Simulation summary

BrClH8I2Li4O4 (space group Pm) by DFT-r2SCAN (remark: doubtful: it includes the strain energy of another functional's geometry) -> energy of mixing from Li4H8O4Br3Cl and Li4H8O4I3Cl in the Pm structure 5.493 meV/atom